First-principles data

the gas-phase dissociation 1-C6H12⁺ → CH2CHCH2CH2⁺ (rearranged) + C2H5, parent molecule: 1-hexene
functional: ωB97M-V//ωB97X-D3(BJ)
remark: not checked against measurements
dissociation energy at 0 K: 1.13 eV

gas-phase dissociation SnMe3I⁻ → SnMe2I + CH3⁻
functional: ωB97M-V//ωB97X-D3(BJ)
remark: not checked against measurements
dissociation energy at 0 K: 3.38 eV

gas-phase dissociation IrCp(CO)(py)⁺ → Ir(CO)(py)⁺ + Cp, py: pyridine
functional: ωB97M-V//ωB97X-D3(BJ)
remark: not checked against measurements
dissociation energy at 0 K: 4.18 eV

the gas-phase dissociation SiCpF2⁻ (rearranged) → SiF2 + Cp⁻
functional: ωB97M-V//ωB97X-D3(BJ)
remark: not checked against measurements
dissociation energy at 0 K: 1.40 eV

the gas-phase dissociation CClI3⁺ (rearranged) → CClI2⁺ + I
functional: ωB97M-V//ωB97X-D3(BJ)
remark: not checked against measurements
dissociation energy at 0 K: 0.09 eV

gas-phase dissociation SiMe(NEt2)⁺ → SiMe⁺ + NEt2
functional: ωB97M-V//ωB97X-D3(BJ)
remark: not checked against measurements
dissociation energy at 0 K: 3.36 eV

the gas-phase dissociation PtMe3(OH)⁺ (rearranged) → PtMe2(OH)⁺ + CH3
functional: ωB97M-V//ωB97X-D3(BJ)
remark: not checked against measurements
dissociation energy at 0 K: 2.24 eV

reaction S(O)H⁺(g) → SH⁺(g) + O(g)
functional: ωB97M-V//ωB97X-D3(BJ)
remark: not checked against measurements
dissociation energy at 0 K: 4.64 eV

the gas-phase dissociation Si(nBu)Cl2⁻ → SiCl2 + nBu⁻
functional: ωB97M-V//ωB97X-D3(BJ)
remark: not checked against measurements
dissociation energy at 0 K: 4.15 eV

gas-phase dissociation Zr(NMe2)3⁺ → Zr(NMe2)2 + NMe2⁺
functional: ωB97M-V//ωB97X-D3(BJ)
remark: not checked against measurements; a ground state's spin is unsure; spin-contaminated; the ion is taken intact, though it has a lower isomer
dissociation energy at 0 K: 7.50 eV

gas-phase dissociation TeMe(NHMe)⁻ → Te(NHMe)⁻ + CH3
functional: ωB97M-V//ωB97X-D3(BJ)
remark: not checked against measurements; the ion is at best metastable
dissociation energy at 0 K: 0.56 eV

the gas-phase dissociation OtBu⁺ (rearranged) → tBu⁺ + O, parent molecule: tert-butoxyl radical
functional: ωB97M-V//ωB97X-D3(BJ)
remark: not checked against measurements
dissociation energy at 0 K: 4.76 eV